| compound | symmetry | system | theory | remark | result |
|---|---|---|---|---|---|
| B1 Co6 Zr2 | No. 225 | neutral Zr on the Co site (Zr_Co), 36-atom cell | r2SCAN+rVV10 | - | density of states within about 0.4 eV of the Fermi energy 0.455 states/eV per atom; DOS spin polarization near E_F -25.29 %; net μ_spin per cell 11.43 Bohr magnetons; largest on-site spin moment 1.051 Bohr magnetons |
| Sr3PtSn3 | P-1 | - | TASK | - | density of states within about 0.4 eV of the Fermi energy 0.350 states/eV per atom |
| Sn1 Te2 Y3 | No. 71 | - | HSEsol | - | density of states within about 0.4 eV of the Fermi energy 0.274 states/eV per atom |
| Mo2 Ta1 Ti1 | No. 99 | neutral interstitial H atom (H_i), 32-atom cell | HSE06 | - | density of states within about 0.4 eV of the Fermi energy 0.760 states/eV per atom |
| C1 Cr1 N3 Ti3 | No. 160 | - | PBEsol | - | density of states within about 0.4 eV of the Fermi energy 0.383 states/eV per atom; DOS spin polarization near E_F 4.16 %; shear modulus (VRH average) 197.6 GPa; VRH Young's modulus 481.9 GPa; elastic stiffness constant C11 554.4 GPa; elastic stiffness constant C12 157.0 GPa |
| RuO2 (ruthenium oxide) | No. 136 | Mn atom occupying a Ru lattice site (Mn_Ru), 1 in 8 | r2SCAN+rVV10 | doubtful: the cells may be in different spin or electronic states, so their differences needn't come from the stated change | density of states within about 0.4 eV of the Fermi energy 0.429 states/eV per atom; net μ_spin per cell 1.003 Bohr magnetons |
| ordered InP0.5As0.5 | No. 156 | - | PBEsol | - | density of states within about 0.4 eV of the Fermi energy 0.396 states/eV per atom |
| Co1 Rh2 Sc4 Zn1 | No. 166 | Ir atom occupying a Rh lattice site (Ir_Rh), 1 in 8 | r2SCAN+rVV10 | - | density of states within about 0.4 eV of the Fermi energy 0.492 states/eV per atom |
| Ba1 O3 Sc1 | No. 221 | Bi atom occupying a Sc lattice site (Bi_Sc), 1 in 8 | TM | - | density of states within about 0.4 eV of the Fermi energy 0.864 states/eV per atom |
| BaGa4 | I4/mmm | Ge substituting for Ga (4-fold site), 1 in 20 | r2SCAN+SOC | - | density of states within about 0.4 eV of the Fermi energy 0.247 states/eV per atom |
| rock-salt YS | Fm-3m | - | PBEsol | - | density of states within about 0.4 eV of the Fermi energy 0.421 states/eV per atom |
| Fe1 Hf2 V3 | No. 166 | Ta atom occupying a Hf lattice site (Ta_Hf), 1 in 8 | vdW-DF-cx | - | density of states within about 0.4 eV of the Fermi energy 0.932 states/eV per atom |
| ordered TaW0.5Mo0.5N2 | No. 156 | neutral W on the Ta site (W_Ta) (site 2 of 2), 32-atom cell | LDA | doubtful: the cells may differ in a second way, such as a distortion that only some of them made, so their differences needn't come from the stated change | density of states within about 0.4 eV of the Fermi energy 0.297 states/eV per atom |
| B2 C1 Ca1 Pt2 | No. 139 | neutral vacant B site (Vac_B), 30-atom cell | HSE06 | - | density of states within about 0.4 eV of the Fermi energy 0.144 states/eV per atom |
| Ti3MoRuCo | P4mm | Nb substituting for Mo, 1 in 4 | MS1 | - | density of states within about 0.4 eV of the Fermi energy 0.769 states/eV per atom |
| Sc3VRu4 | R-3m | - | HSE12s | - | density of states within about 0.4 eV of the Fermi energy 0.411 states/eV per atom |